First-principles data

[ωB97X-D3(BJ)] gaseous RuF2(CO)4⁺, doublet, cation of: tetracarbonyldifluororuthenium: distance from central Ru to ligand F = 1.881 Å, shortest center-to-ligand Ru-C distance = 2.033 Å, largest Ru–C separation between centre and ligand = 2.050 Å, smallest angle subtended at ruthenium by two bonded carbon atoms = 91 deg, largest C–Ru–C bond angle = 171 deg, smallest ∠(C–Ru–F) = 85 deg
[ωB97X-D3(BJ)] gaseous RuF(CO), name: carbonylfluororuthenium: Ru–F interatomic distance = 1.943 Å, Ru–C interatomic distance = 1.907 Å, C–Ru–F angle = 180 deg
[ωB97X-D3(BJ)] the gas-phase protolysis RuF5 + N2H4 → Ru(NH2NH)F4 + HF: Ru–F bond distance (reacting bond, first reactant) = 1.83 Å, Mayer bond order of the first reactant's reacting ruthenium–fluorine bond = 0.89, first reactant's Hirshfeld charge on ruthenium = 1.02 e, separation between the H and N atoms of the second reactant's reacting bond = 1.02 Å, H–N Mayer bond order in the second reactant (reacting bond) = 0.99